First-principles data

r2SCAN+rVV10 gives a neutral Te vacancy (next to 2 Cd and 2 Pb) in PbCd5S3Te3 (space group Cm) (36-atom cell, from the pure elements) an E$_{f}$ of 1.13 eV.
DFT-r2SCAN gives a neutral Zr vacancy (next to 8 Au and 4 Zr) in Zr3Au2In (space group P4/mmm) (24-atom cell, from the pure elements) an E$_{f}$ of 2.01 eV.
DFT-r2SCAN gives a neutral Sn interstitial (Sn$_\text{i}$) in monoclinic C5 Ge1 Si4 Sn2 (space group P2) (48-atom cell, from the pure elements) an E$_{f}$ of 6.08 eV.
BLYP gives a neutral Ga vacancy (site 6 of 7) in Ga7PAs6 (space group Cm) (42-atom cell, from the pure elements) (remark: doubtful: it includes the strain energy of another functional's geometry) an E$_{f}$ of 2.23 eV.
PET-OMat-S (machine-learned potential) predicts that a neutral interstitial H atom (H$_\text{i}$) in rhombohedral Cu1 Ni1 (space group R$\bar{3}$m) (36-atom cell, Ni-rich) has an E$_{f}$ of -0.08 eV.
AM05 predicts that a neutral missing Sr atom (v$_\text{Sr}$) (site 1 of 2) in orthorhombic Ge1 Se4 Sr3 (space group Pmn2$_{1}$) (32-atom cell, from the pure elements) (remark: doubtful: it includes the strain energy of another functional's geometry) has an E$_{f}$ of 4.98 eV.
AM05 predicts that a neutral interstitial N atom (N$_\text{i}$) in tetragonal B1 La2 Pd4 Pt2 (space group I4/mmm) (36-atom cell, from the pure elements) (remark: doubtful: it includes the strain energy of another functional's geometry) has an E$_{f}$ of -0.31 eV.
DFT-PBEsol gives a neutral Pt-on-Rh antisite defect (Pt$_\text{Rh}$) (site 1 of 2) in tetragonal Pt1 Rh2 Ru1 (space group I$\bar{4}$m2) (32-atom cell, from the pure elements) an E$_{f}$ of -0.06 eV.